DFT results

With r²SCAN, we obtain for NdBN2 [R-3c] a D_calc of 6.18 g/cc and an energy above the convex hull of competing phases of -50 meV/atom. Measurements on it find a density of 6.24 g/cm³ (rhombohedral, calculated from X-ray cell).
With r²SCAN, we obtain for MgScTi₂CN₃ [P4/mmm] a D_calc of 4.46 g/cc, an energy above the convex hull of competing phases of 127 meV/atom, a cohesive energy per atom of 6.09 eV/atom and an electronic DOS g(E_F) of 0.06 per eV per atom.
With r2SCAN+rVV10, we obtain for ordered AgInSe₀.₅S₁.₅ [C2] a D_calc of 5.15 g/cc, an energy above the convex hull of competing phases of 7 meV/atom and a cohesive energy per atom of 3.48 eV/atom.
Calculations on Ba₇Sr₁₆MgFe₁₆N₃₂ [P1] with r²SCAN yield a D_calc of 4.60 g/cc, an energy above the convex hull of competing phases of 44 meV/atom and a cohesive energy per atom of 4.44 eV/atom.
With r²SCAN, we obtain for Rb2BeSiS4 [C2/c] a D_calc of 2.89 g/cc, an energy above the convex hull of competing phases of 42 meV/atom and a cohesive energy per atom of 3.98 eV/atom.
Calculations on Na₂AgAs [Cmcm] with r2SCAN+rVV10 yield a D_calc of 4.26 g/cc, an energy above the convex hull of competing phases of -50 meV/atom and a cohesive energy per atom of 2.57 eV/atom.
Calculations on Nb8O13(OH) [P2/m] with r²SCAN yield a D_calc of 5.66 g/cc, an energy above the convex hull of competing phases of 56 meV/atom, a cohesive energy per atom of 6.59 eV/atom and an electronic DOS g(E_F) of 0.25 per eV per atom.
Calculations on Sc₃Zr₅N₈ [R3̄m] with r²SCAN yield a D_calc of 6.19 g/cc, an energy above the convex hull of competing phases of 7 meV/atom, a cohesive energy per atom of 6.99 eV/atom and an electronic DOS g(E_F) of 0.24 per eV per atom.
With r2SCAN+rVV10, we obtain for La₄Sb₃Te [Pmmm] a D_calc of 6.30 g/cc, an energy above the convex hull of competing phases of 1 meV/atom, a cohesive energy per atom of 5.11 eV/atom and an electronic DOS g(E_F) of 0.30 per eV per atom.
With r²SCAN, we obtain for Nb₉Rh₂₆Pd₉ [Cm] a D_calc of 11.58 g/cc, an energy above the convex hull of competing phases of 30 meV/atom, a cohesive energy per atom of 5.82 eV/atom and an electronic DOS g(E_F) of 0.68 per eV per atom.
Calculations on NaAg₁₆Hg₆RuSi₈O₃₂ [C2] with r²SCAN yield a D_calc of 6.95 g/cc, an energy above the convex hull of competing phases of 105 meV/atom and a cohesive energy per atom of 4.15 eV/atom.
With r²SCAN, we obtain for PbCu₂₃GeAs₇S₃₂ [Cm] a D_calc of 4.58 g/cc, an energy above the convex hull of competing phases of 66 meV/atom, a cohesive energy per atom of 3.56 eV/atom and an electronic DOS g(E_F) of 0.28 per eV per atom.